Computed values

| Formula | Space group | Theory | Specific heat c$_v$ at 298 K [J/g·K] |
|---|---|---|---|
| Tl$_2$Ni(H$_2$P$_2$O$_7$)$_2$·2H$_2$O | P-1 | r2SCAN+U+rVV10 | 0.497 |
| AgV(SO$_4$)$_2$ | C2/m | r2SCAN+U | 0.561 |
| SrCu(OH)$_4$·H$_2$O | P2/c | r2SCAN | 0.792 |
| C$_3$H$_5$KN$_2$O$_5$ | Pnnm | r2SCAN+rVV10 | 1.04 |
| KCoO$_2$ | P4/nmm | r2SCAN+U | 0.632 |
| MgInGaTe4 | I-4 | r2SCAN+rVV10 | 0.233 |
| BaCaMgBi$_2$ | Cmc2$_1$ | r2SCAN+rVV10 | 0.195 |
| BaB$_2$S$_4$ | R-3c | r2SCAN+rVV10 | 0.468 |
| InSbS | Cm | r2SCAN+rVV10 | 0.263 |
| post-perovskite calcium ruthenium trioxide | - | r2SCAN | 0.509 |
| uranyl chloride (UO$_2$Cl$_2$) | Pnma | r2SCAN | 0.311 |
| rock-salt lithium bromide | - | r2SCAN | 0.545 |
| K$_2$TlBr$_3$ | Immm | r2SCAN+rVV10 | 0.282 |
| Ba$_2$ZnHfS$_5$ | Cmc2$_1$ | r2SCAN+rVV10 | 0.307 |
| C$_3$H$_3$N$_3$O$_2$ | P2$_1$/c | r2SCAN+rVV10 | 0.969 |
| AuCrF$_6$ | R-3 | r2SCAN+U | 0.459 |
| CuNiO$_2$ | C2/m | r2SCAN+U | 0.520 |
| anti-Ruddlesden–Popper Ca$_4$As$_2$O | - | r2SCAN | 0.492 |
| CdSO4 | Cmcm | r2SCAN | 0.480 |
| Ag$_2$ZnSiO$_4$ | I-4 | r2SCAN | 0.410 |
| Ba$_5$(BO$_3$)$_3$F | Pnma | r2SCAN | 0.374 |
| RbCd(CO3)F | P-6c2 | r2SCAN | 0.463 |
| K$_2$Na(CO$_3$)(HCO$_3$)·2H$_2$O | Pnma | r2SCAN+rVV10 | 0.986 |
| LiBaMnO3 | Cmcm | r2SCAN+U | 0.489 |